| crystal | case | method | remark | passivation reaction energy (negative if exothermic) exchanging atoms with Cl2 molecules (Fermi level at mid-gap of Si) [eV] | passivation reaction energy (negative if exothermic) from HCl, releasing 1/2 H2 (Fermi level at mid-gap of Si) [eV] |
|---|---|---|---|---|---|
| a regular Si-Si bond with added Cl near the interface of SiO2 on Si(001) (model 3) | 1.6 Å into the Si from interface 1 | HSE06 | one site in one model; the passivant doesn't stay bonded at the defect; the defect moves or rebonds away from this site; its depth differs with its charge; not checked against measurements | -0.10 | 0.88 |